Relaxed structures from a DFT study of these cases:
- a Si dangling bond (backed by two Si and one O) with B in place of the Si near the interface of SiO2 on Si0.75Ge0.25(001) strained to Si
- a Si dangling bond (backed by two Si and one O) near the interface of SiO2 on Si0.75Ge0.25(001) strained to Si

They can include metastable forms and reference structures, such as a clean host or a free molecule. Learned potentials proposed many of the starting structures, and made any amorphous part.

A periodic cell (BGe20H5O69Si112, charge -2), relaxed in r2SCAN:
207
Lattice="10.8886 0 0 0 10.8886 0 0.5327 0.1803 30.2467" pbc="T T T"
O 2.811 8.18 0.126
O 8.353 2.688 0.215
Si 1.655 7.101 0.624
Si 4.315 4.094 0.703
Si 3.912 9.309 0.657
Si 7.26 1.572 0.765
Si 9.518 3.709 0.811
Si 7.541 7.417 0.753
Si 9.239 9.165 0.801
B 1.221 1.037 0.959
Si 2.757 0.059 1.929
Si 2.807 5.438 1.901
Si 8.393 5.495 1.926
Si 5.612 8.21 1.923
Si 0.212 2.499 2.028
Si 5.67 2.755 2.043
Si 0.123 8.199 2.021
Si 8.304 10.866 2.113
Si 4.196 1.382 3.3
Si 1.519 4.018 3.298
Si 4.239 6.799 3.263
Si 7.031 4.149 3.353
Si 9.711 6.786 3.381
Si 1.51 9.543 3.376
Si 6.878 9.539 3.406
Si 9.684 1.307 3.465
Si 2.903 2.751 4.694
Si 8.353 2.765 4.722
Ge 0.146 5.361 4.737
Ge 5.564 5.436 4.721
Si 2.911 8.168 4.66
Si 8.317 8.176 4.687
Ge 0.134 10.822 4.831
Ge 5.503 10.891 4.762
Ge 1.545 1.396 6.148
Ge 6.96 1.406 6.126
Si 4.216 4.069 6.139
Ge 1.557 6.806 6.107
Ge 6.97 6.84 6.142
Si 9.665 4.042 6.177
Si 4.173 9.492 6.152
Si 9.621 9.465 6.171
Si 5.566 2.743 7.516
Si 11.017 2.712 7.544
Si 2.887 5.42 7.522
Si 8.315 5.411 7.51
Si 11.011 8.133 7.497
Si 5.552 8.181 7.522
Si 2.858 10.856 7.525
Si 8.299 10.867 7.513
Si 4.201 1.375 8.85
Si 9.637 1.358 8.889
Si 1.526 4.052 8.876
Si 6.963 4.063 8.877
Si 4.206 6.82 8.891
Si 9.657 6.787 8.861
Si 1.49 9.489 8.86
Si 6.933 9.522 8.878
Si 2.889 2.721 10.247
Ge 11.006 5.387 10.248
Si 8.303 8.149 10.198
Si 2.853 8.184 10.249
Si 8.306 2.729 10.263
Ge 5.568 5.411 10.265
Ge 10.985 10.827 10.263
Ge 5.529 10.893 10.25
Si 9.592 9.449 11.638
Ge 1.529 1.351 11.652
Ge 6.901 1.406 11.693
Si 4.215 4.045 11.68
Si 9.654 4.046 11.682
Ge 1.52 6.781 11.664
Ge 6.975 6.818 11.676
Si 4.159 9.553 11.663
Si 11.03 2.702 13.019
Si 10.927 8.088 12.992
Si 5.542 8.219 12.974
Si 8.227 10.796 12.97
Si 5.521 2.764 13.144
Si 2.91 5.402 13.051
Si 8.331 5.407 13.071
Si 2.853 10.88 13.11
Si 9.606 1.27 14.23
Si 1.414 9.414 14.3
Si 1.55 4.033 14.386
Si 4.257 6.87 14.353
Si 6.87 9.509 14.407
Si 4.168 1.407 14.537
Si 6.97 4.116 14.48
Si 9.634 6.785 14.477
Si 10.881 10.728 15.566
Si 8.367 2.63 15.675
Si 2.797 8.141 15.687
Ge 11.08 5.391 15.793
Ge 5.756 5.721 15.826
Si 8.257 8.202 15.784
Si 3.013 2.956 15.924
Ge 5.566 10.905 15.884
O 1.05 0.841 16.332
Si 10.063 3.6 16.96
Si 7.289 1.151 17.131
Si 4.196 4.586 17.066
Si 1.802 6.555 17.103
Si 3.946 9.6 17.084
Si 9.399 9.74 17.07
Si 0.798 1.995 17.435
O 2.307 2.608 17.436
Ge 6.918 7.178 17.491
O 3.015 5.587 17.648
O 8.354 10.89 17.647
H 3.018 10.519 17.803
H 9.63 3.963 18.324
O 6.809 2.011 18.446
O 5.005 3.97 18.35
O 1.098 7.2 18.432
O 9.984 8.966 18.408
Si 5.332 8.574 18.609
O 11.208 1.241 18.795
Si 6.319 3.41 19.093
O 7.54 4.485 19.163
O 9.585 6.421 19.201
Si 10.628 7.675 19.152
Si 7.996 6.045 19.369
O 5.923 9.869 19.473
O 4.749 7.556 19.781
Si 10.924 1.262 20.373
O 5.857 3.122 20.607
O 9.334 1.206 20.748
O 11.044 8.152 20.65
O 0.673 2.626 20.939
O 4.642 0.819 21.044
O 7.744 6.358 20.969
Si 5.634 10.435 20.963
O 0.695 10.796 20.995
O 3.266 3.022 21.241
Si 4.564 7.698 21.383
Si 4.721 2.382 21.469
Si 10.926 9.445 21.609
O 7.034 10.924 21.591
O 1.575 4.993 21.709
Si 1.793 3.37 21.823
O 3.043 7.287 21.755
O 4.926 9.229 21.799
Si 8.595 0.268 21.856
O 9.342 9.72 21.859
O 5.528 6.71 22.217
Si 7.029 6.153 22.41
Si 2.346 6.102 22.605
O 7.009 4.593 22.872
O 5.212 2.582 23.005
O 0.767 9.167 23.017
O 8.761 0.956 23.304
O 1.573 2.809 23.319
O 3.502 5.263 23.368
O 7.717 7.012 23.605
O 1.398 6.742 23.743
Si 6.226 3.541 23.835
H 2.026 3.214 24.067
Si 0.669 8.104 24.227
O 10.033 7.735 24.52
Si 8.087 1.218 24.743
O 7.233 2.591 24.663
O 5.384 4.404 24.918
Si 3.945 5.128 24.908
Si 8.573 7.26 24.96
O 7.143 10.831 25.127
O 2.796 4.176 25.545
O 4.029 6.584 25.584
O 1.315 8.73 25.554
O 9.288 1.429 25.806
O 8.665 5.865 25.784
O 7.97 8.439 25.905
O 5.446 8.812 25.958
H 2.941 10.609 25.986
Si 6.859 9.599 26.158
O 0.699 2.785 26.293
Si 4.532 7.669 26.681
Si 2.2 9.534 26.653
Si 1.973 3.626 26.826
Si 10.141 2.297 26.872
O 9.31 3.651 27.197
Si 8.9 5.221 27.258
O 3.244 8.443 27.279
O 2.953 2.64 27.644
O 6.868 10.271 27.63
O 5.141 4.146 27.717
O 1.552 4.908 27.698
O 5.35 6.828 27.8
O 1.258 10.188 27.79
O 10.092 6.072 27.981
O 10.443 1.325 28.131
O 5.23 1.476 28.079
O 7.506 5.321 28.054
Si 4.396 2.834 28.353
Si 5.933 5.42 28.376
Si 6.097 0.269 28.758
Si 0.538 5.569 28.782
Si 11.24 10.997 28.864
O 1.351 6.741 29.533
O 5.097 10.17 29.545
H 7.761 7.354 29.566
O 10.217 9.962 29.551
O 7.204 0.971 29.688
O 10.937 4.403 29.769
O 4.149 3.158 29.92
O 1.314 0.74 30.015
O 5.701 5.317 29.971

A periodic cell (BGe20H5O69Si112, charge +1, net moment 1 μB), relaxed in r2SCAN:
207
Lattice="10.8886 0 0 0 10.8886 0 0.5327 0.1803 30.2467" pbc="T T T"
O 8.334 2.674 0.236
O 2.793 8.164 0.153
Si 1.63 7.077 0.589
Si 3.901 9.302 0.62
Si 7.231 1.55 0.73
Si 4.299 4.084 0.652
Si 7.507 7.392 0.702
Si 9.506 3.707 0.772
Si 9.216 9.155 0.765
B 1.188 1.016 0.941
Si 2.744 0.05 1.915
Si 2.792 5.421 1.883
Si 8.365 5.493 1.904
Si 5.601 8.192 1.903
Si 0.192 2.498 2.018
Si 5.646 2.743 2.021
Si 0.107 8.186 2.001
Si 8.284 10.857 2.101
Si 4.226 6.777 3.239
Si 4.182 1.368 3.284
Si 1.495 4.016 3.285
Si 7.001 4.139 3.325
Si 1.488 9.537 3.349
Si 9.675 1.293 3.441
Si 9.693 6.773 3.361
Si 6.855 9.53 3.389
Si 2.883 2.739 4.7
Si 8.339 2.757 4.719
Ge 0.142 5.37 4.734
Ge 5.554 5.432 4.715
Si 2.898 8.161 4.659
Si 8.299 8.166 4.702
Ge 0.124 10.815 4.825
Ge 5.498 10.895 4.759
Ge 1.522 1.381 6.136
Ge 6.949 1.398 6.113
Si 4.207 4.066 6.124
Ge 1.543 6.804 6.095
Ge 6.947 6.823 6.131
Si 4.168 9.495 6.136
Si 9.66 4.047 6.158
Si 9.615 9.466 6.168
Si 5.573 2.745 7.522
Si 11.017 2.715 7.549
Si 2.883 5.431 7.527
Si 8.311 5.42 7.517
Si 11.019 8.138 7.511
Si 5.552 8.182 7.527
Si 2.852 10.865 7.531
Si 8.295 10.88 7.525
Si 4.202 1.379 8.85
Si 9.64 1.36 8.901
Si 1.522 4.061 8.877
Si 6.957 4.072 8.886
Si 4.208 6.82 8.898
Si 9.662 6.785 8.865
Si 1.486 9.501 8.874
Si 6.925 9.53 8.881
Si 8.306 8.158 10.216
Si 2.896 2.734 10.265
Si 8.306 2.738 10.293
Ge 5.581 5.431 10.289
Ge 11.016 5.4 10.268
Si 2.856 8.191 10.278
Ge 5.534 10.907 10.267
Ge 11.002 10.851 10.289
Si 9.604 9.469 11.642
Ge 1.542 1.365 11.668
Ge 6.895 1.414 11.702
Si 4.226 4.065 11.69
Si 9.665 4.061 11.698
Ge 1.52 6.787 11.676
Ge 6.985 6.829 11.69
Si 4.173 9.564 11.677
Si 11.051 2.716 13.049
Si 10.944 8.103 13.016
Si 5.566 8.235 13.003
Si 8.232 10.821 12.989
Si 2.921 5.429 13.076
Si 8.344 5.431 13.1
Si 2.867 10.903 13.137
Si 5.544 2.784 13.17
Si 9.614 1.29 14.248
Si 1.429 9.433 14.32
Si 1.563 4.055 14.414
Si 4.276 6.886 14.377
Si 6.888 9.529 14.434
Si 6.984 4.14 14.51
Si 9.653 6.8 14.507
Si 4.189 1.421 14.564
Si 10.904 10.756 15.594
Si 8.387 2.654 15.705
Si 2.816 8.162 15.709
Ge 11.101 5.412 15.827
Si 8.277 8.222 15.817
Ge 5.779 5.749 15.858
Ge 5.588 10.923 15.912
Si 3.033 2.975 15.96
O 1.072 0.903 16.299
Si 10.084 3.622 16.993
Si 4.218 4.606 17.099
Si 1.823 6.582 17.135
Si 3.962 9.623 17.1
Si 9.427 9.762 17.107
Si 7.309 1.172 17.161
Si 0.815 2.007 17.461
O 2.324 2.625 17.455
Ge 6.942 7.199 17.519
O 3.035 5.61 17.657
O 8.376 10.911 17.654
H 3.023 10.556 17.782
H 9.642 3.997 18.346
O 5.031 3.989 18.364
O 1.115 7.229 18.446
O 10.008 8.98 18.425
O 6.821 2.031 18.456
Si 5.343 8.596 18.635
O 11.206 1.207 18.775
Si 6.339 3.427 19.125
O 7.562 4.499 19.154
O 9.604 6.437 19.199
Si 10.647 7.691 19.187
Si 8.024 6.05 19.396
O 5.93 9.897 19.468
O 4.76 7.565 19.776
Si 10.935 1.263 20.37
O 5.876 3.137 20.627
O 9.346 1.216 20.741
O 11.059 8.165 20.675
O 0.694 2.644 20.871
O 4.65 0.837 21.039
O 7.754 6.367 20.976
Si 5.641 10.454 20.973
O 0.712 10.806 20.998
O 3.279 3.044 21.22
Si 4.566 7.707 21.388
Si 4.723 2.396 21.479
Si 10.939 9.465 21.633
O 7.045 10.938 21.584
O 1.578 5.008 21.673
O 3.044 7.299 21.741
Si 1.796 3.386 21.786
O 4.934 9.239 21.79
Si 8.604 0.284 21.856
O 9.354 9.737 21.863
O 5.531 6.714 22.209
Si 7.028 6.157 22.419
Si 2.342 6.109 22.584
O 7.01 4.598 22.878
O 5.203 2.594 23.015
O 0.772 9.185 23.041
O 8.758 0.979 23.301
O 1.55 2.81 23.272
O 3.496 5.267 23.351
O 7.716 7.023 23.604
O 1.393 6.742 23.724
Si 6.221 3.55 23.842
H 2.021 3.191 24.02
Si 0.672 8.097 24.228
O 10.038 7.728 24.533
Si 8.069 1.221 24.734
O 7.22 2.596 24.677
O 5.379 4.422 24.921
Si 3.932 5.127 24.89
Si 8.574 7.26 24.954
O 7.127 10.827 25.109
O 2.792 4.157 25.525
O 3.99 6.575 25.591
O 1.324 8.702 25.566
O 9.259 1.41 25.818
O 8.65 5.859 25.781
O 7.967 8.433 25.907
O 5.436 8.799 25.934
H 2.919 10.62 25.997
Si 6.849 9.587 26.124
O 0.681 2.766 26.275
Si 2.198 9.523 26.648
Si 4.519 7.666 26.662
Si 1.956 3.61 26.789
Si 10.124 2.287 26.854
O 9.307 3.644 27.21
Si 8.881 5.209 27.242
O 3.255 8.455 27.297
O 2.922 2.63 27.64
O 6.851 10.252 27.611
O 5.12 4.137 27.712
O 1.533 4.894 27.672
O 5.342 6.827 27.792
O 1.246 10.155 27.805
O 10.06 6.064 27.995
O 10.431 1.324 28.134
O 5.21 1.467 28.068
O 7.494 5.304 28.062
Si 4.37 2.823 28.322
Si 5.917 5.415 28.344
Si 6.08 0.256 28.714
Si 0.522 5.553 28.741
Si 11.209 10.977 28.831
O 1.331 6.724 29.518
H 7.735 7.341 29.517
O 10.174 9.947 29.533
O 5.084 10.164 29.533
O 7.182 0.944 29.675
O 10.945 4.395 29.765
O 4.133 3.137 29.906
O 1.261 0.695 30.035
O 5.683 5.317 29.955

A periodic cell (BGe20H5O69Si112, charge +2), relaxed in r2SCAN:
207
Lattice="10.8886 0 0 0 10.8886 0 0.5327 0.1803 30.2467" pbc="T T T"
O 8.343 2.665 0.237
O 2.796 8.161 0.154
Si 4.305 4.078 0.632
Si 1.634 7.07 0.573
Si 3.908 9.297 0.606
Si 7.237 1.543 0.715
Si 7.51 7.382 0.686
Si 9.219 9.149 0.748
Si 9.515 3.701 0.76
B 1.192 1.007 0.927
Si 2.752 0.044 1.91
Si 2.8 5.414 1.877
Si 8.368 5.487 1.897
Si 5.609 8.184 1.895
Si 0.202 2.493 2.013
Si 5.65 2.738 2.013
Si 0.111 8.181 1.995
Si 8.291 10.848 2.096
Si 4.231 6.771 3.225
Si 4.19 1.363 3.273
Si 1.504 4.01 3.275
Si 7.007 4.132 3.311
Si 1.495 9.532 3.336
Si 9.682 1.288 3.428
Si 9.698 6.767 3.351
Si 6.861 9.521 3.379
Si 2.889 2.732 4.699
Si 8.344 2.752 4.718
Ge 0.15 5.365 4.729
Ge 5.562 5.429 4.711
Si 2.906 8.154 4.658
Si 8.306 8.159 4.703
Ge 0.13 10.807 4.821
Ge 5.506 10.89 4.754
Ge 1.528 1.372 6.128
Ge 6.956 1.39 6.107
Si 9.67 4.041 6.15
Si 4.217 4.061 6.114
Ge 1.55 6.796 6.089
Ge 6.954 6.815 6.126
Si 4.178 9.489 6.128
Si 9.624 9.46 6.162
Si 5.581 2.739 7.523
Si 2.892 5.424 7.528
Si 8.32 5.412 7.519
Si 0.141 8.13 7.514
Si 5.56 8.176 7.53
Si 2.862 10.857 7.533
Si 8.303 10.873 7.528
Si 0.136 2.709 7.551
Si 4.21 1.373 8.846
Si 9.648 1.354 8.898
Si 1.532 4.053 8.873
Si 6.966 4.066 8.883
Si 4.217 6.813 8.895
Si 9.67 6.779 8.863
Si 1.496 9.493 8.872
Si 6.934 9.523 8.878
Si 8.314 8.15 10.223
Si 2.905 2.727 10.273
Si 8.315 2.731 10.301
Ge 5.592 5.426 10.295
Ge 11.027 5.395 10.274
Si 2.865 8.183 10.286
Ge 11.012 10.846 10.295
Ge 5.544 10.902 10.273
Si 9.614 9.464 11.643
Ge 1.551 1.359 11.669
Ge 6.901 1.41 11.704
Si 4.236 4.06 11.691
Si 9.674 4.056 11.698
Ge 1.529 6.78 11.679
Ge 6.993 6.822 11.694
Si 4.182 9.558 11.678
Si 10.952 8.098 13.026
Si 5.574 8.23 13.015
Si 8.24 10.815 12.996
Si 11.061 2.71 13.061
Si 2.93 5.422 13.088
Si 8.354 5.425 13.112
Si 2.876 10.898 13.146
Si 5.553 2.78 13.181
Si 9.618 1.287 14.252
Si 1.439 9.428 14.324
Si 1.572 4.049 14.421
Si 4.283 6.88 14.385
Si 6.898 9.526 14.441
Si 6.993 4.137 14.519
Si 9.662 6.795 14.514
Si 4.196 1.417 14.568
Si 10.912 10.753 15.602
Si 8.399 2.65 15.718
Si 2.824 8.158 15.72
Ge 11.11 5.407 15.84
Si 8.287 8.219 15.829
Ge 5.79 5.75 15.871
Ge 5.597 10.92 15.921
Si 3.044 2.971 15.974
O 1.078 0.914 16.286
Si 10.093 3.619 17.007
Si 4.229 4.603 17.112
Si 3.97 9.622 17.105
Si 9.438 9.76 17.122
Si 7.317 1.169 17.174
Si 1.832 6.58 17.15
Si 0.823 1.999 17.47
O 2.333 2.618 17.462
Ge 6.953 7.196 17.53
O 3.044 5.606 17.662
O 8.383 10.906 17.658
H 3.027 10.556 17.781
O 5.044 3.985 18.37
H 9.652 3.996 18.36
O 10.019 8.976 18.433
O 6.828 2.029 18.464
O 1.124 7.228 18.456
Si 5.349 8.595 18.644
O 11.21 1.184 18.769
Si 6.349 3.424 19.138
O 7.573 4.496 19.154
O 9.613 6.434 19.2
Si 10.656 7.688 19.202
Si 8.036 6.044 19.409
O 5.932 9.9 19.465
O 4.762 7.561 19.774
Si 10.945 1.256 20.369
O 5.885 3.135 20.636
O 9.356 1.211 20.737
O 11.064 8.162 20.687
O 0.708 2.643 20.844
O 4.658 0.835 21.042
O 7.763 6.363 20.982
Si 5.648 10.453 20.977
O 0.724 10.803 21.001
O 3.287 3.043 21.218
Si 4.569 7.703 21.389
Si 4.728 2.394 21.486
Si 10.95 9.466 21.645
O 7.056 10.932 21.578
O 1.583 5.007 21.658
O 3.046 7.299 21.738
Si 1.8 3.385 21.773
O 4.944 9.233 21.788
Si 8.613 0.285 21.857
O 9.367 9.741 21.876
O 5.532 6.703 22.202
Si 7.029 6.151 22.423
Si 2.344 6.104 22.576
O 7.016 4.592 22.88
O 5.207 2.591 23.022
O 0.787 9.185 23.05
O 8.758 0.993 23.297
O 1.541 2.808 23.255
O 3.498 5.262 23.342
O 7.709 7.023 23.607
O 1.395 6.733 23.719
Si 6.226 3.549 23.847
H 2.015 3.179 24.006
Si 0.676 8.087 24.227
O 10.038 7.721 24.519
Si 8.07 1.221 24.732
O 7.22 2.596 24.69
O 5.383 4.427 24.921
Si 3.933 5.126 24.881
Si 8.577 7.257 24.95
O 7.133 10.822 25.101
O 2.796 4.152 25.517
O 3.987 6.574 25.584
O 1.319 8.678 25.576
O 9.261 1.403 25.818
O 8.654 5.854 25.776
O 7.976 8.429 25.908
O 5.443 8.794 25.923
H 2.911 10.612 25.978
Si 6.856 9.581 26.112
O 0.684 2.759 26.266
Si 2.202 9.513 26.638
Si 4.524 7.663 26.651
Si 10.127 2.284 26.845
Si 1.959 3.604 26.776
O 9.315 3.64 27.211
Si 8.883 5.204 27.234
O 3.265 8.457 27.294
O 2.921 2.624 27.635
O 6.856 10.245 27.603
O 5.122 4.132 27.707
O 1.536 4.887 27.664
O 5.345 6.824 27.784
O 1.256 10.148 27.803
O 10.059 6.061 27.996
O 10.437 1.324 28.131
O 5.214 1.463 28.062
O 7.499 5.297 28.061
Si 4.37 2.818 28.309
Si 5.921 5.412 28.33
Si 6.084 0.251 28.698
Si 0.526 5.548 28.726
Si 11.213 10.973 28.815
O 1.336 6.72 29.509
H 7.734 7.331 29.503
O 10.176 9.944 29.524
O 5.09 10.162 29.527
O 7.186 0.935 29.668
O 10.957 4.395 29.764
O 4.137 3.128 29.899
O 5.686 5.316 29.946
O 1.262 0.685 30.031

A periodic cell (BGe20H5O69Si112), relaxed in r2SCAN:
207
Lattice="10.8886 0 0 0 10.8886 0 0.5327 0.1803 30.2467" pbc="T T T"
O 8.332 2.672 0.234
O 2.797 8.158 0.15
Si 1.634 7.073 0.604
Si 3.902 9.296 0.633
Si 7.233 1.548 0.744
Si 4.3 4.081 0.669
Si 7.514 7.392 0.716
Si 9.504 3.701 0.784
Si 9.221 9.153 0.783
B 1.192 1.016 0.952
Si 2.743 0.045 1.918
Si 2.792 5.418 1.888
Si 8.369 5.488 1.91
Si 5.603 8.19 1.909
Si 0.191 2.492 2.022
Si 5.649 2.739 2.026
Si 0.113 8.181 2.007
Si 8.285 10.856 2.106
Si 4.182 1.363 3.293
Si 1.495 4.012 3.294
Si 7.004 4.136 3.337
Si 4.229 6.772 3.251
Si 9.696 6.769 3.371
Si 1.491 9.534 3.362
Si 6.856 9.527 3.399
Si 9.676 1.288 3.454
Si 2.885 2.737 4.699
Si 8.343 2.753 4.717
Ge 0.142 5.366 4.737
Ge 5.555 5.425 4.717
Si 2.9 8.158 4.657
Si 8.301 8.164 4.701
Ge 0.127 10.812 4.826
Ge 5.498 10.89 4.761
Ge 1.526 1.38 6.142
Ge 6.952 1.396 6.119
Si 4.208 4.06 6.134
Ge 1.547 6.802 6.101
Ge 6.95 6.82 6.135
Si 4.168 9.489 6.143
Si 9.66 4.041 6.166
Si 9.617 9.462 6.173
Si 5.575 2.739 7.517
Si 11.02 2.711 7.545
Si 2.883 5.428 7.522
Si 8.311 5.416 7.512
Si 11.019 8.134 7.506
Si 5.556 8.178 7.522
Si 2.853 10.862 7.526
Si 8.298 10.875 7.519
Si 4.205 1.372 8.852
Si 9.643 1.355 8.901
Si 1.523 4.057 8.878
Si 6.958 4.068 8.887
Si 4.211 6.816 8.899
Si 9.665 6.78 8.866
Si 1.486 9.497 8.874
Si 6.928 9.527 8.881
Si 8.31 8.155 10.206
Si 2.898 2.73 10.254
Si 8.309 2.734 10.282
Ge 5.582 5.426 10.28
Ge 11.016 5.395 10.26
Si 2.859 8.188 10.267
Ge 11.002 10.846 10.281
Ge 5.536 10.901 10.259
Si 9.605 9.464 11.639
Ge 1.545 1.362 11.663
Ge 6.9 1.408 11.697
Si 4.226 4.06 11.686
Si 9.666 4.056 11.694
Ge 1.521 6.784 11.669
Ge 6.987 6.824 11.684
Si 4.175 9.559 11.674
Si 11.053 2.712 13.037
Si 10.946 8.099 13.006
Si 5.568 8.23 12.99
Si 8.235 10.817 12.981
Si 2.921 5.426 13.064
Si 8.345 5.427 13.088
Si 2.868 10.899 13.126
Si 5.545 2.778 13.157
Si 9.619 1.284 14.243
Si 1.429 9.429 14.313
Si 1.564 4.052 14.405
Si 4.278 6.882 14.368
Si 6.888 9.524 14.425
Si 6.985 4.134 14.499
Si 9.654 6.796 14.497
Si 4.191 1.417 14.557
Si 10.905 10.75 15.586
Si 8.387 2.649 15.693
Si 2.817 8.157 15.699
Ge 11.101 5.409 15.816
Ge 5.779 5.741 15.845
Si 8.277 8.217 15.805
Si 3.033 2.971 15.946
Ge 5.59 10.918 15.903
O 1.075 0.885 16.311
Si 10.084 3.616 16.98
Si 7.31 1.167 17.15
Si 4.217 4.601 17.085
Si 1.824 6.576 17.123
Si 3.964 9.617 17.093
Si 9.425 9.757 17.093
O 2.324 2.624 17.447
Si 0.816 2.006 17.453
Ge 6.94 7.193 17.509
O 3.036 5.605 17.652
O 8.377 10.908 17.65
H 3.028 10.546 17.786
H 9.643 3.99 18.336
O 5.029 3.984 18.356
O 1.116 7.221 18.441
O 10.007 8.977 18.418
O 6.823 2.026 18.451
Si 5.343 8.589 18.624
O 11.213 1.22 18.781
Si 6.337 3.422 19.112
O 7.56 4.495 19.156
O 9.603 6.434 19.199
Si 10.647 7.687 19.174
Si 8.02 6.049 19.387
O 5.932 9.887 19.467
O 4.759 7.562 19.775
Si 10.934 1.264 20.37
O 5.872 3.132 20.617
O 9.345 1.213 20.742
O 11.059 8.162 20.666
O 0.688 2.64 20.892
O 4.649 0.831 21.035
O 7.756 6.361 20.974
Si 5.641 10.448 20.967
O 0.708 10.804 20.998
O 3.276 3.037 21.224
Si 4.569 7.703 21.383
Si 4.724 2.391 21.472
Si 10.936 9.459 21.625
O 7.043 10.935 21.584
O 1.58 5.004 21.683
O 3.047 7.295 21.744
Si 1.797 3.382 21.796
O 4.935 9.235 21.791
Si 8.602 0.279 21.854
O 9.351 9.731 21.858
O 5.532 6.71 22.208
Si 7.031 6.153 22.415
Si 2.346 6.107 22.59
O 7.01 4.594 22.876
O 5.207 2.588 23.009
O 0.768 9.18 23.035
O 8.759 0.97 23.301
O 1.56 2.811 23.285
O 3.499 5.265 23.356
O 7.717 7.016 23.604
O 1.397 6.743 23.729
Si 6.223 3.544 23.839
H 2.024 3.199 24.034
Si 0.67 8.098 24.228
O 10.036 7.725 24.53
Si 8.073 1.215 24.736
O 7.222 2.59 24.672
O 5.378 4.411 24.92
Si 3.934 5.123 24.896
Si 8.573 7.256 24.957
O 7.131 10.823 25.113
O 2.789 4.159 25.53
O 4.001 6.573 25.589
O 1.319 8.709 25.564
O 9.267 1.41 25.814
O 8.652 5.856 25.782
O 7.967 8.431 25.906
O 5.437 8.797 25.942
H 2.922 10.615 26.004
Si 6.85 9.585 26.134
O 0.684 2.765 26.283
Si 4.521 7.661 26.67
Si 2.195 9.522 26.656
Si 1.96 3.609 26.8
Si 10.127 2.283 26.861
O 9.305 3.639 27.204
Si 8.885 5.206 27.247
O 3.249 8.445 27.293
O 2.932 2.626 27.637
O 6.854 10.253 27.616
O 5.126 4.133 27.713
O 1.538 4.891 27.682
O 5.343 6.821 27.795
O 1.244 10.156 27.807
O 10.069 6.059 27.989
O 10.43 1.316 28.133
O 5.215 1.463 28.072
O 7.496 5.303 28.06
Si 4.377 2.82 28.331
Si 5.92 5.41 28.355
Si 6.082 0.252 28.729
Si 0.524 5.549 28.755
Si 11.213 10.976 28.847
O 1.332 6.72 29.525
H 7.745 7.345 29.528
O 10.18 9.943 29.542
O 5.084 10.156 29.535
O 7.186 0.94 29.682
O 10.937 4.387 29.763
O 4.135 3.138 29.909
O 1.268 0.702 30.034
O 5.686 5.311 29.96
